First-principles data

| compound | system | functional | d_min(Si_ads···H_surf), nonbonded [Å] | largest Si-Si bond length change upon adsorption [Å] | largest Si-Cl bond length change upon adsorption [Å] |
|---|---|---|---|---|---|
| Si2Cl6 on the 2×1 reconstructed Si(100) surface terminated by one H per dimer atom | molecular adsorption, coverage 0.85 nm⁻² | r2SCAN+rVV10 | 2.76 | 0.033 | 0.005 |